Simulation summary

monoclinic Mn2Tl2SbSe6 in C2/m
functional: HSE06
calculated band gap: 0.00 eV

RhCu3Al4 in P4/mmm
functional: r2SCAN
reflectivity for light of wavelength 450 nm: 61 %
reflectivity for light of wavelength 550 nm: 65 %
reflectivity for light of wavelength 633 nm: 66 %
reflectivity for light of wavelength 650 nm: 66 %

cubic ZrHfBa2S6 in Fm-3m
functional: HSE06
calculated band gap: 1.31 eV

orthorhombic Ti2TlF7 in Cmmm
functional: r²SCAN+U shifted to the HSE06 gap
refractive index along the a axis at 589 nm: 1.71
refractive index along the b axis at 589 nm: 1.68
n (E ∥ c, λ = 589 nm): 1.68